Computed values

Compound	System	Method	Remark	Result
(101) surface of α-cristobalite SiO2 with 4.9 Q³ silanols/nm²	band of the O-H stretch of OH bonded to Si (one mode per cell) at the reacting site after the step O-SiH2I* + H2O → O-SiH2(OH)* + HI (earlier: SiH2I2 binds at O-H and loses I as HI), 1.6 nm² cell	DFT-PBEsol	not checked against measurements; the product may have lower forms; rough, from few k-points	IR intensity per cell summed over both in-plane directions 270 km/mol
Si(100)-(2×1), with one OH and one H on each dimer, and every OH on the same side of the row	band of the Si-O stretch of OH bonded to Si (one mode per cell) at the reacting site after the step O-H* + Hf(NEtMe)4 → O-Hf(NEtMe)3* + HNEtMe, 1.2 nm² cell	rev-vdW-DF2	not checked against measurements; the product may have lower forms	out-of-plane IR intensity per cell 12 km/mol
hydroxyl-covered (0001) face of alpha-Al2O3 with 15.3 bridged OH groups/nm²	band of the Al-O stretch of OH bonded to two Al (2 modes per cell) at the reacting site before the step O-H* + O-MoF5* → (O)2MoF4* + HF (earlier: MoF6 binds at O-H and loses F as HF), 1.4 nm² cell	DFT-PBEsol	not checked against measurements; less sure, as it couples to atoms that were held	out-of-plane IR intensity per cell 31 km/mol
(0001) face of beta-Si3N4 carrying 6.0 NH2 sites and 6.0 NH sites per nm²	band of the Mo-F stretch of F bonded to Mo (2 modes per cell) at the reacting site after the step N-MoF5* + N2H4 → N-MoF4(NHNH2)* + HF (earlier: MoF6 binds at N-H and loses F as HF; one surface proton had also moved), 1.5 nm² cell	DFT-PBEsol	not checked against measurements; the product may have lower forms; less sure, as it couples to atoms that were held	out-of-plane IR intensity per cell 1.5 km/mol
hydroxylated (-111) surface of monoclinic HfO2 with 2.3 terminal OH/nm² and 2.3 bridging OH/nm²	band of the antisymmetric C-F stretch of CF bonded to C and two F (mixed with the skeletal bend at C bonded to C and three F; the lower in wavenumber of 2 such; one mode per cell) at the reacting site after the step OH* + CF3COOH → O2CCF3* + H2O, 1.3 nm² cell	DFT-PBEsol	not checked against measurements; the product may have lower forms	out-of-plane IR intensity per cell 6.9 km/mol
hydroxylated (-111) face of monoclinic-phase ZrO2 with bridge-bonded OH at an areal density of 4.5 nm⁻²	band of the bend of OH bonded to Hf and Zr (the highest in wavenumber of 3 such; one mode per cell) at the reacting site after the step O-H* + HfCl4 → O-HfCl3* + HCl, 1.3 nm² cell	DFT-PBEsol	not checked against measurements; the product may have lower forms; rough, from few k-points	IR intensity per cell summed over both in-plane directions 85 km/mol